When VAu2 (P6/mmm, no. 191) is calculated with PBEsol (remark: not the ground state; doubtful; without LO-TO splitting), the maximum zone-center phonon frequency (no LO-TO splitting) is 186 cm⁻¹.